DFT results

DFT-LDA gives hexagonal titanium monophosphide in P6_3/mmc a N(E) within ~0.2 eV of EF of 0.735 states/eV per atom and an average Fermi velocity of 3.354 10⁵ m/s.
DFT (PBEsol) gives L12 Ni3Fe in Pm-3m a N(E) within ~0.2 eV of EF of 0.745 states/eV per atom, an average Fermi velocity of 3.262 10⁵ m/s, a spin polarization near the Fermi level of -59.06 % and a highest spin moment of any atom of 2.914 μB. As measured, it has an ordered moment of 2.97 μB (Cu3Au type (L1_2), for Fe, 298 K, neutron diffraction and magnetization).
revPBE predicts that trigonal Ti2W3CN4 in P3m1 (-0.5% (0001) biaxial strain) has a N(E) within ~0.2 eV of EF of 0.390 states/eV per atom.
r2SCAN meta-GGA gives RuPd in Pm-3m a N(E) within ~0.2 eV of EF of 1.024 states/eV per atom, an average Fermi velocity of 5.133 10⁵ m/s and an E − E(P4/mmm) of 254.5 meV atom⁻¹.
DFT (PBEsol) predicts that cubic TiNbCu4 in F-43m (remark: doubtful) has a N(E) within ~0.2 eV of EF of 1.120 states/eV per atom and a highest spin moment of any atom of 0.914 μB.
r2SCAN+rVV10 gives Ti5AlI2 in I4/mmm (-3% uniaxial strain along [001]) (remark: doubtful: the average over energy may be far from the value at the Fermi level itself, and can even change the other way) a N(E) within ~0.2 eV of EF of 0.937 states/eV per atom.
DFT (PBEsol) predicts that trigonal RuCoNiSi6 in P3m1 (at a pressure of 4.5 GPa) has a N(E) within ~0.2 eV of EF of 0.332 states/eV per atom.
DFT (PBE) gives BC8 germanium (-3% (111) biaxial strain) a N(E) within ~0.2 eV of EF of 0.210 states/eV per atom, an E_strain of 15.50 meV atom⁻¹ and a direction-averaged in-plane stress σip (positive for tension) of -3.820 GPa.
DFT (PBE) predicts that monoclinic AgCuGeSe3 in Cm has a N(E) within ~0.2 eV of EF of 0.168 states/eV per atom.
LAK gives Mg2GePBr3 in P4/mmm (remark: doubtful) a N(E) within ~0.2 eV of EF of 0.085 states/eV per atom.
RPBE predicts that trigonal Ag2AuSn in P3m1 (+1% (0001) biaxial strain) (remark: doubtful) has a N(E) within ~0.2 eV of EF of 0.340 states/eV per atom.
LAK gives tetragonal MnNiAgIn in P4mm (remark: not the ground state) a N(E) within ~0.2 eV of EF of 0.462 states/eV per atom, an average Fermi velocity of 5.392 10⁵ m/s, a spin polarization near the Fermi level of -17.79 % and a highest spin moment of any atom of 4.081 μB.
DFT (PBEsol) gives cubic TaZn2 in Fd-3m a N(E) within ~0.2 eV of EF of 0.382 states/eV per atom.
PBE+D3(BJ) gives trigonal NbWS2Se2 in P3m1 (+2% (0001) biaxial strain) a N(E) within ~0.2 eV of EF of 0.486 states/eV per atom, an E_strain of 10.74 meV atom⁻¹ and a direction-averaged in-plane stress σip (positive for tension) of 4.468 GPa.
DFT (PBE) predicts that trigonal MnCuTe2 in P-3m1 has a N(E) within ~0.2 eV of EF of 0.460 states/eV per atom, an average Fermi velocity of 4.921 10⁵ m/s, a spin polarization near the Fermi level of 29.29 % and a highest spin moment of any atom of 3.844 μB.
vdW-DF-C09 gives tetragonal Co2Mn in I4/mcm a N(E) within ~0.2 eV of EF of 1.172 states/eV per atom, a spin polarization near the Fermi level of 10.65 % and a highest spin moment of any atom of 1.109 μB.
DFT (PBE) gives PtSn4-type IrSn4 (-1.5% (001) biaxial strain) (remark: doubtful) a N(E) within ~0.2 eV of EF of 0.431 states/eV per atom.
DFT (PBEsol) gives TaTi3Si4 in Pm a N(E) within ~0.2 eV of EF of 0.476 states/eV per atom.
rev-vdW-DF2 predicts that trigonal CdSiAsF in P3m1 has a N(E) within ~0.2 eV of EF of 0.338 states/eV per atom.
DFT (PBE) predicts that Mn2Co4GaGe in R-3m has a N(E) within ~0.2 eV of EF of 0.402 states/eV per atom, a spin polarization near the Fermi level of 88.71 % and a highest spin moment of any atom of 2.813 μB.
DFT (PBEsol) predicts that an isolated sheet of CoTiO2Br2 (uniaxial strain εyy = +1%, y in-plane and ⊥ shortest lattice vector) has a N(E) within ~0.2 eV of EF of 0.433 states/eV per atom, a spin polarization near the Fermi level of -77.45 %, a highest spin moment of any atom of 2.392 μB, an E_strain of 0.820 meV atom⁻¹ and a uniaxial stress (tension positive) of 1.200 N/m.
DFT (PBE) predicts that rhombohedral Ta5Al2C3 in R-3m has a N(E) within ~0.2 eV of EF of 0.197 states/eV per atom.
PW91 predicts that tetragonal FeCo2Pd in P4mm (+1.2% (110) biaxial strain) has a N(E) within ~0.2 eV of EF of 0.849 states/eV per atom, an average Fermi velocity of 3.408 10⁵ m/s, a spin polarization near the Fermi level of -63.27 % and a highest spin moment of any atom of 2.855 μB.
r2SCAN meta-GGA predicts that trigonal ReSnS2Se2 in P3m1 has a N(E) within ~0.2 eV of EF of 0.405 states/eV per atom, a spin polarization near the Fermi level of -6.76 % and a highest spin moment of any atom of 2.034 μB.
r2SCAN meta-GGA predicts that tetragonal CeMo2CSi2 in P4/mmm (+1% (110) biaxial strain) (remark: doubtful) has a N(E) within ~0.2 eV of EF of 0.735 states/eV per atom.
DFT (PBEsol) gives PtZnAl4 in I422 (-0.8% uniaxial strain along [001]) a N(E) within ~0.2 eV of EF of 0.343 states/eV per atom.
DFT-LDA predicts that A15 V3Pb in Pm-3n (+1.6% uniaxial strain parallel to [111]) has a N(E) within ~0.2 eV of EF of 1.317 states/eV per atom, an E_strain of 0.394 meV atom⁻¹ and a tension-positive uniaxial stress of 0.764 GPa.
DFT (PBE) gives monoclinic SiSeBr2 in C2/m a N(E) within ~0.2 eV of EF of 0.252 states/eV per atom.
DFT (PBEsol) gives RuSi2 in Fm-3m a N(E) within ~0.2 eV of EF of 0.738 states/eV per atom and an average Fermi velocity of 5.742 10⁵ m/s.
DFT (PBEsol) predicts that NbRu in P4/mmm has a N(E) within ~0.2 eV of EF of 1.163 states/eV per atom, an average Fermi velocity of 4.661 10⁵ m/s and an E − E(CsCl-type) of -25.72 meV atom⁻¹.
rSCAN predicts that trigonal RuRhCo2 in P3m1 (-1.5% (0001) biaxial strain) has a N(E) within ~0.2 eV of EF of 0.958 states/eV per atom, an average Fermi velocity of 3.792 10⁵ m/s, a spin polarization near the Fermi level of -19.61 % and a highest spin moment of any atom of 1.908 μB.
LAK gives hexagonal RuCrCN in P6_3mc a N(E) within ~0.2 eV of EF of 0.678 states/eV per atom.